Within r²SCAN+rVV10, Ag7 Al1 Hg4 Mo1 Se8 Sn3 Te8 in P1 is found to have a formation energy from the elements of -0.18 eV atom⁻¹.
Within HSE06, K2MgSnO4 in P2/c is found to have a formation energy from the elements of -1.88 eV atom⁻¹.
Ba2 Hf2 N6 Pa2 Sb1 in I4/mmm was studied in r²SCAN+rVV10, where its formation energy from the elements equals -1.69 eV atom⁻¹.
Hf3 N40 Nb1 Zn19 Zr16 in Cm was studied in r²SCAN, where its formation energy from the elements equals -1.09 eV atom⁻¹.
Within r²SCAN, Mg₃₂Pt₁₇ intermetallic in P4̄m2 is found to have a formation energy from the elements of -0.73 eV atom⁻¹.
Within HSE06, Al2 Se1 Si1 in Pna2₁ is found to have a formation energy from the elements of -0.37 eV atom⁻¹.
WMnB (tungsten manganese boride) in Pnma was studied in r²SCAN, where its formation energy from the elements equals -0.35 eV atom⁻¹.
Within r²SCAN+rVV10, Ge1 O6 Si2 in Pbcn is found to have a formation energy from the elements of -2.54 eV atom⁻¹.
Within r²SCAN, ZnHfZrN₃ (zinc hafnium zirconium nitride) in R3m is found to have a formation energy from the elements of -1.37 eV atom⁻¹.
Within r²SCAN, Ba8 Hf1 Ir4 O24 Ta3 in Pm3̄m is found to have a formation energy from the elements of -2.69 eV atom⁻¹.
Be1 O4 Si1 Zn1 in R3 was studied in HSE06, where its formation energy from the elements equals -2.53 eV atom⁻¹.
Within HSEsol, stannite-type Cu₂HgSnTe₄ is found to have a formation energy from the elements of -0.25 eV atom⁻¹.
TlRh₂O₄ (thallium rhodium oxide) in P2₁/m was studied in r²SCAN, where its formation energy from the elements equals -0.90 eV atom⁻¹.
Within r²SCAN+rVV10, Br1 H5 K9 Sb3 in P1 is found to have a formation energy from the elements of -0.56 eV atom⁻¹.
KY2Bi20Cu12O24Se10 in P4mm was studied in r²SCAN+rVV10, where its formation energy from the elements equals -1.06 eV atom⁻¹.
Within r²SCAN+rVV10, La₆PdI₈ (lanthanum palladium iodide) in R3̄ is found to have a formation energy from the elements of -1.40 eV atom⁻¹.
CaPbV₂O₈ (calcium lead vanadium oxide) in C2 was studied in r²SCAN+U, where its formation energy from the elements equals -2.22 eV atom⁻¹.
Within r²SCAN+rVV10, CuAlP4 in P42/n is found to have a formation energy from the elements of -0.10 eV atom⁻¹.
Within PBEsol, Dy6Ni16Si7 in Fm-3m is found to have a formation energy from the elements of -0.74 eV atom⁻¹.
Within r²SCAN+rVV10, Ge3 K1 P3 in Pnma is found to have a formation energy from the elements of -0.25 eV atom⁻¹.
Ag16 Hg6 Na1 O32 Ru1 Si8 in C2 was studied in r²SCAN, where its formation energy from the elements equals -1.27 eV atom⁻¹.
AlB12C6N10 in Amm2 was studied in r²SCAN, where its formation energy from the elements equals -0.90 eV atom⁻¹.
BaGeSiO5 in P21/m was studied in HSE06, where its formation energy from the elements equals -2.58 eV atom⁻¹.
Within r²SCAN, Ag₂PO₃F (silver monofluorophosphate) in C2/c is found to have a formation energy from the elements of -1.59 eV atom⁻¹.